Computed values

barium tin germanide (Ba₈SnGe₂) (C2/m, no. 12); r2SCAN; net spin moment 0.00 μ_B/atom